Task: estimate the PET-OMat-S (machine-learned potential) result for NiWTi2 (space group Fm-3m).
Answer: bulk modulus B 169 GPa

Task: estimate the GGA-PBEsol result for ordered InP0.4As0.2Sb0.4 (space group I-4m2).
Answer: bulk modulus B 53 GPa

Q: What does HSE give for Nb4B2SnS (space group P-6m2)?
A: The bulk modulus B is 180 GPa.

Q: What does PET-OMAD-S (machine-learned potential) give for AlAuTa (space group I4mm)?
A: The bulk modulus B is 167 GPa.